First-principles data

CsTiSeS$_{2}$ in P-1, no. 2, (100) facet, 16.1 Å film
functional: HSEsol+SOC
calculated band gap: 1.80 eV

BaSrCaRuO$_{6}$ in F-43m, no. 216
functional: HSEsol
remark: not the ground state
calculated band gap: 0.00 eV

Al3BNP3 in Cm, (010) surface, 8.7 Å film
functional: r²SCAN
calculated band gap: 1.04 eV

Hf2Cu2GeSiBiSb in I212121
functional: HSE
calculated band gap: 0.00 eV

CsK$_{2}$At$_{3}$ in P-3m1, no. 164, (10-10) facet, 4.5 Å film
functional: r²SCAN+rVV10
calculated band gap: 3.03 eV

Zn2STe in R3m
functional: HSE06@PBE
calculated band gap: 1.11 eV
observed: ZnS0.5Te0.5 (alloy): band gap = 2.36 eV

Pd$_{4}$Ag in Immm, no. 71, (110) facet, 9.0 Å film
functional: HISS
calculated band gap: 0.00 eV

AgGaP$_{2}$Se$_{6}$ in P-31c, no. 163, two-dimensional crystal, 1 layer
functional: HSE12
calculated band gap: 2.23 eV
observed: bulk AgGaP2Se6 (α, orthorhombic, Pbca): band gap = 2.6 eV